Simulation summary

1. Cs2Au4SbP (I-4m2, no. 119): HSE cell volume per atom 41.7 A^3/atom
2. MnAl (P4/mmm, no. 123), spin-unpolarized: r²SCAN cell volume per atom 12.1 A^3/atom